DFT-PBE predicts that TiMoGe in No. 156 has a DOS within ~0.2 eV of EF of 0.719 states/eV per atom and a ⟨vF⟩ of 2.481 10⁵ m/s.
DFT-PBEsol predicts that In₂NP in No. 156 has a DOS within ~0.2 eV of EF of 0.130 states/eV per atom, a Hill shear modulus of 30.91 GPa, an E_Hill of 82.84 GPa, an elastic stiffness constant C11 of 124.3 GPa, an elastic stiffness constant C12 of 67.41 GPa and an elastic stiffness constant C13 of 56.73 GPa.